Computed values

PbRhO3 in Fd-3m; DFT (r2SCAN); V/N 13.1 Å^3/atom